Calculated properties

Crystal & System & Theory & Remark & ¹⁷O NMR quadrupolar coupling parameter C_Q [MHz] \\
\hline
reduced-density amorphous InGaZnO₄ (ρ = 5.53 g cm⁻³) & O atom (bonded to 1 In, 1 Ga and 1 Zn at 1.84 to 2.18 Å), sample 5, generated by quenching, no defect introduced & LAK on r2SCAN geometries & such values missed their lab check; a learned potential made the glass; the sign means little, as η is near 1 & -3.24 \\